DFT results

We ran DFT (r2SCAN) on S on O's site next to interstitial Zn in wurtzite ZnO (space group P63mc) (charge +2) (remark: such values missed their lab check, which had only other elements) and found that its Zn 2p EB(defective) − EB(pristine) in the initial-state picture for an atom 1.2 Å from the defect centre is 2.62 eV, its average change in zinc 2p binding energy from its perfect-crystal value for 2 atoms 2.1 Å from the defect center (initial-state approximation) is 2.07 eV, its Zn 2p EB(defective) − EB(pristine) in the initial-state picture for an atom 2.7 Å from the defect centre is 1.44 eV, its Zn 2p binding energy shift from the defect-free crystal in the initial-state approximation, for one atom 3.0 Å from the defect centre (lower value of 2 site types at this distance) is 1.23 eV, its initial-state chemical shift of the zinc 2p binding energy, referenced to the perfect lattice, for the atom with the higher value of 2 distinct kinds lying 3.0 Å from the centre of the defect is 1.62 eV and its Zn 2p EB(defective) − EB(pristine) in the initial-state picture for an atom 3.2 Å from the defect centre is 1.22 eV.